Simulation summary

Ba2H7Tc (Cm) ([001]–[010] shear strain: +2.25%) was studied in PBEsol, where its calculated Eg^dir equals 1.646 eV.